| Crystal | Symmetry | Method | Remark | ΔH$_{mix}$ relative to PbSiGe$_2$ (Amm2) and PbSiC$_2$ (Amm2) [meV per atom] |
|---|---|---|---|---|
| Pb4Si4Ge3C5 | Imm2 | DFT (LDA) | doubtful: it includes the strain energy of another functional's geometry | 72.10 |